At the DFT-r2SCAN level, CuAlF4 [P2_1/c, no. 14] (remark: −1.56 eV on another face) shows a CO adsorption energy with the functional used in this calculation of -1.35 eV.

At the r2SCAN+rVV10 level, Al2SnS4 [P4_32_12, no. 96] shows a signed distance to the hull of all other phases (positive above) of 47 meV/atom.

At the DFT-PBEsol level, Ta3AlSi5 [C2, no. 5] shows a shear modulus μ of 140 GPa and a modulus of elasticity of 337 GPa.

At the r2SCAN+rVV10 level, Rb2Mg2BrCl5 [P4/mmm, no. 123] shows a crystal density of 3.12 g/cm^3, a signed distance to the hull of all other phases (positive above) of 18 meV/atom and an atomisation energy per atom of 3.53 eV atom⁻¹.

According to the study of doping limits (r2SCAN+rVV10, against HSE06's band edges), NaMg2Al2SbTe4 [C2] has a p-type doping limit above the VBM of 1.21 eV, an n-type Fermi-level pinning position below the conduction band edge of 0.83 eV and a minimum of the electron and hole doping limits of 0.83 eV.

According to r2SCAN+rVV10, RbPt3In5Ga [P3m1, no. 156] has a shear modulus μ of 21 GPa and a modulus of elasticity of 57 GPa.

According to r2SCAN+rVV10, Ni2SnI6(0001) surface [R3m, no. 160] has a surface energy of 0.1 J m-2.

According to DFT-HSE06, SrLaZnTaO6 [Pc, no. 7] has a formation energy from the elements of -2.9 eV atom⁻¹.